Computed values

* Ca2CoNiN2 (Pmmm), Os on the Co site, 1 in 4: PBEsol (remark: doubtful) ΔE_sub 0.95 eV
* In2S3 (R-3c), Re on the In site, 1 in 12: PET-OMat-S (machine-learned potential) ΔE_sub 1.38 eV
* MoFe4Pt (F-43m), Mn on the Mo site, 1 in 4: AM05 (remark: doubtful: it includes the strain energy of another functional's geometry) ΔE_sub 1.60 eV
* AgInSbS4 (Imma), Br on the S site (next to 1 Ag, 1 In and 2 Sb), 1 in 16: PET-OMAD-S (machine-learned potential) ΔE_sub -0.63 eV
* Sr2SnO4 (P42/ncm), Se on the O site (site 2 of 3), 1 in 16: HSE06 (remark: doubtful: it includes the strain energy of another functional's geometry) ΔE_sub 4.78 eV
* gamma-GaSe, W on the Se site (site 1 of 2), 1 in 14: LDA (remark: doubtful: it includes the strain energy of another functional's geometry) ΔE_sub 6.29 eV
* trirutile WV2O6, Se on the vanadium site, 1 in 8: r2SCAN ΔE_sub 7.00 eV
* AgHg2InTe4 (I-42m), Sb on the Te site, 1 in 16: r²SCAN+D3(BJ) (remark: doubtful: it includes the strain energy of another functional's geometry) ΔE_sub 0.99 eV
* NbRu2Al (Fm-3m), Sn on the Al site, 1 in 8: PET-OMAD-S (machine-learned potential) ΔE_sub 1.35 eV
* SrCa6Mg2 (P4/mmm), La on the Ca site (site 2 of 3), 1 in 24: r2SCAN ΔE_sub 0.31 eV
* TiMo3S4Se4 (P3m1), Br on the S site (site 1 of 4), 1 in 16: r²SCAN+D3(BJ)-ATM ΔE_sub 1.33 eV
* Ag3NO3Se (R3c), Ge on the O site, 1 in 12: MACE-MPA-0 (machine-learned potential) ΔE_sub 1.27 eV
* ScCuGa2 (P4/mmm), Hf substituting for Sc, 1 in 8: r²SCAN+SOC ΔE_sub 0.09 eV
* FrCrN2 (Fd-3m), Ta on the Cr site, 1 in 8: PBEsol ΔE_sub -1.00 eV
* ZrTiSn2Se8 (P3m1), Pb on the Sn site (site 2 of 2), 1 in 6: SCAN+rVV10 (remark: doubtful: it includes the strain energy of another functional's geometry) ΔE_sub 1.13 eV
* L12 NbRu3 (Pm-3m), vanadium on the Nb site, 1 in 8: r2SCAN ΔE_sub 0.28 eV
* zircon-type ScVO4 (I41/amd), Pt on the Sc site, 1 in 6: r2SCAN ΔE_sub 11.03 eV
* Mg9InGa2 (P4/mmm), Si on the Ga site, 1 in 8: LDA (remark: doubtful: it includes the strain energy of another functional's geometry) ΔE_sub 0.69 eV
* Cs3IrO4 (I4/mmm), Pt on the Ir site, 1 in 4: r2SCAN (remark: doubtful) ΔE_sub 1.26 eV
* LaAgOSe (P4/nmm), Cd substituting for Ag, 1 in 8: BEEF-vdW ΔE_sub 0.69 eV
* NbCo3Al2 (P4/mmm), Cd on the Al site, 1 in 8: PET-OMAD-S (machine-learned potential) ΔE_sub 2.57 eV
* Ge2SnTe4 (P-1), Bi on the Ge site, 1 in 10: PBEsol ΔE_sub -0.13 eV
* CsBeBr3 (C2/m), Te substituting for Br (5-fold site), 1 in 24: r2SCAN ΔE_sub 2.88 eV
* BaSi4O9 (P-6c2), Sb substituting for Si (6-fold site), 1 in 8: PBEsol+D3(BJ) (remark: doubtful: it includes the strain energy of another functional's geometry) ΔE_sub 5.56 eV